Compound, Symmetry, System, Theory, Result
IrMgZn, "Amm2, No. 38", -, PET-MAD-S 1.6 (machine-learned potential), G_Hill 60.11 GPa; E_Hill 155.6 GPa; VRH Poisson's ratio 0.294; longitudinal acoustic velocity (polycrystalline average) 4.392 km s⁻¹; aggregate shear-wave velocity V_S 2.371 km s⁻¹; Debye temperature from elastic constants 322.4 K
Si3GeTe4I4, P1, "-2.25% biaxial strain in the (010) plane, other dimensions held", HSE06+D3(BJ), calculated direct band gap 1.316 eV; strain energy per atom 5.045 meV/atom; mean in-plane normal stress in the tension-positive convention -1.189 GPa